HSE06 predicts that O$_6$ScTi$_2$V (R3) (R3 ordering, 100% unlike pairs) (remark: doubtful: the run may have ended in a false, metastable or unconverged electronic or spin state) has a max. atomic spin moment m$_s$ of 2.448 Bohr magnetons.

mBEEF predicts that Ag$_2$CrFSe$_2$ (Pmmn) (opposite spins on successive (010) layers) has a max. atomic spin moment m$_s$ of 3.129 Bohr magnetons.